When a Si vacancy with added 4 H near the interface of pseudomorphic Si0.5Ge0.5 on Si(001) (at a depth of 3.4 Å in the Si from interface 1) is calculated with DFT-HSE06 (remark: one site in one model; shallow levels aren't counted), the stable charge across the gap of Si0.5Ge0.5 is 0.00 e.
When a Ge dangling bond (backed by two Si and one Ge) with added OH near the interface of SiO2 on relaxed Si0.5Ge0.5(001) (at a depth of 0.5 Å in the Si<sub>0.5</sub>Ge<sub>0.5</sub> from interface 2) is calculated with DFT-HSE06 (remark: one site in one model; shallow levels aren't counted; a lower structure may be missing), the stable charge across the gap of Si0.5Ge0.5 is 0.00 e.
We ran DFT-HSE06 on interstitial oxygen near the interface of a HfO<sub>2</sub>/SiO<sub>2</sub> stack on Si<sub>0.5</sub>Ge<sub>0.5</sub>(001) strained to the Si lattice (0.1 Å deep in a-SiO<sub>2</sub> from interface 1 (top (001) surface of Si<sub>0.5</sub>Ge<sub>0.5</sub>), bonded to 2 Si at q = 0, to 2 Si at q = -2) (remark: one site in one model; shallow levels aren't counted; the defect moves or rebonds away from this site) and found that its stable charge across the gap of Si0.5Ge0.5 is 0.00 e.